First-principles data

Calculations on S diffusion along the coincidence interface of Cu(111) with two sheets of graphene (coincidence lattice of 12:13 surface meshes, azimuthal rotation 16.1°, graphene strained by -1.5% and -1.5%) with rev-vdW-DF2 (remark: the same calculation in r2SCAN missed its lab check; an idealized interface) yield an E_m of the substitutional S–Cu vacancy pair along [-101] of 0.44 eV, an E_m of the substitutional S–Cu vacancy pair along [1-21] of 0.44 eV, an E_m of the S interstitial/interstitialcy along [-101] of 0.16 eV and an E_m of the S interstitial/interstitialcy along [1-21] of 0.16 eV.

Calculations on S diffusion along the Cu(111)/O-terminated α-quartz SiO2(0001) coincidence interface (4:1 supercell match, relative rotation 0°, with the strain (2.8% and 2.8%) applied to SiO2) with PBEsol (remark: the same calculation in r2SCAN missed its lab check; an idealized interface) yield an E_m of the substitutional S–Cu vacancy pair along [-101] of 1.33 eV and an E_m of the substitutional S–Cu vacancy pair along [1-21] of 1.33 eV.

Calculations on S diffusion along the Σ13 (320)[001] symmetric tilt grain boundary in fcc Cu with RPBE (remark: the same calculation in r2SCAN missed its lab check) yield an E_m of the substitutional S–Cu vacancy pair along [001] of 0.57 eV and an E_m of the substitutional S–Cu vacancy pair along [2-30] of 1.08 eV.